Computed values

1. amorphous InGaZnO4 (cooled at 270 K/ps), Ga atom (bonded to 4 O; 2.67 Å from the defect) at interstitial H (charge +1; as a hydroxyl; nearest metals Ga at 2.3 Å, In at 2.5 Å, Ga at 2.5 Å, Zn at 2.6 Å and Ga at 2.7 Å): HSE06 on r2SCAN geometries (remark: such values missed their lab check; a learned potential made the glass) gallium-71 quadrupolar coupling C_Q 18.5 MHz